DFT results

| crystal | symmetry | theory | remark | B/G | longitudinal sound velocity [km/s] | shear-wave speed c_s [km/s] | v_m [km/s] | Debye temperature [K] | minimum lattice thermal conductivity κ_min [W m⁻¹ K⁻¹] |
|---|---|---|---|---|---|---|---|---|---|
| NaLa2(CO3)3F | P-6m2 | r²SCAN | - | 2.57 | 5.91 | 2.99 | 3.35 | 434 | 1.2 |
| Mg2ZrSn | P4/mmm, No. 123 | r²SCAN | metallic, and in good metals electrons carry most of the heat | 1.39 | 5.34 | 3.24 | 3.58 | 385 | 0.86 |
| Na3AlS3 | P21/c | r²SCAN | - | 2.38 | 4.71 | 2.45 | 2.74 | 290 | 0.68 |
| NbRuP | Pnma, No. 62 | r²SCAN | metallic, and in good metals electrons carry most of the heat | 2.15 | 7.00 | 3.75 | 4.19 | 517 | 1.4 |
| YMg5Ag | Cmcm, No. 63 | r²SCAN | metallic, and in good metals electrons carry most of the heat | 1.98 | 4.92 | 2.70 | 3.01 | 316 | 0.71 |
| MgNiIn | Fddd | r²SCAN | metallic, and in good metals electrons carry most of the heat | 2.31 | 4.65 | 2.43 | 2.72 | 314 | 0.80 |
| ScZr3In | Cmcm | r²SCAN | metallic, and in good metals electrons carry most of the heat | 2.45 | 4.55 | 2.34 | 2.62 | 275 | 0.64 |
| Zr2Pt2Ge | P4/mbm, No. 127 | r²SCAN | metallic, and in good metals electrons carry most of the heat | 3.93 | 4.37 | 1.90 | 2.15 | 241 | 0.64 |